an isolated pair of neutral Si and Nb atoms, lowest electronic state found, relative to the separate atoms
functional: scalar-relativistic Hartree-Fock
remark: not checked against measurements
interatomic potential at 1.8 Å: 3.086 eV
interatomic potential at 2 Å: 0.662 eV

an isolated pair of neutral Sc and Pd atoms, lowest electronic state found, relative to the separate atoms
functional: scalar-relativistic PBE0
remark: not checked against measurements
interatomic potential at 2 Å: -2.069 eV

free pair of neutral molybdenum and lead atoms, lowest electronic state found, relative to the separate atoms
functional: scalar-relativistic r²SCAN
remark: not checked against measurements
interatomic potential at 0.9 Å: 463.0 eV
interatomic potential at 1 Å: 293.2 eV

an isolated pair of neutral Zn and Tc atoms, lowest electronic state found, relative to the separate atoms
functional: scalar-relativistic r²SCAN
remark: not checked against measurements; r2SCAN's free Tc atom has a configuration that isn't the lowest in CCSD(T)
interatomic potential at 1 Å: 132.9 eV
interatomic potential at 1.1 Å: 85.02 eV
interatomic potential at 1.2 Å: 54.67 eV
interatomic potential at 1.3 Å: 35.42 eV
interatomic potential at 1.4 Å: 23.26 eV
interatomic potential at 1.5 Å: 14.81 eV

free pair of neutral cobalt and bismuth atoms, lowest electronic state found, relative to the separate atoms
functional: scalar-relativistic Hartree-Fock
remark: not checked against measurements
interatomic potential at 0.35 Å: 7961.2 eV
interatomic potential at 0.4 Å: 5456.7 eV
interatomic potential at 0.45 Å: 3868.7 eV
interatomic potential at 0.5 Å: 2797.2 eV
interatomic potential at 0.6 Å: 1492.0 eV
interatomic potential at 0.7 Å: 837.7 eV

an isolated pair of neutral Sc and Kr atoms, lowest electronic state found, relative to the separate atoms
functional: scalar-relativistic CCSD(T)
remark: not checked against measurements
interatomic potential at 0.9 Å: 205.3 eV
interatomic potential at 1 Å: 136.0 eV
interatomic potential at 1.1 Å: 93.12 eV
interatomic potential at 1.2 Å: 65.05 eV
interatomic potential at 1.3 Å: 45.32 eV
interatomic potential at 1.4 Å: 31.91 eV

an isolated pair of neutral As and Kr atoms, lowest electronic state found, relative to the separate atoms
functional: scalar-relativistic MP2
remark: not checked against measurements
interatomic potential at 3.25 Å: 0.122 eV
interatomic potential at 3.5 Å: 0.038 eV
interatomic potential at 3.75 Å: 0.003 eV

free pair of neutral vanadium and selenium atoms, lowest electronic state found, relative to the separate atoms
functional: scalar-relativistic PBE0
remark: not checked against measurements
interatomic potential at 0.6 Å: 726.9 eV
interatomic potential at 0.7 Å: 441.8 eV
interatomic potential at 0.8 Å: 278.3 eV
interatomic potential at 0.9 Å: 175.8 eV
interatomic potential at 1 Å: 111.2 eV
interatomic potential at 1.1 Å: 70.21 eV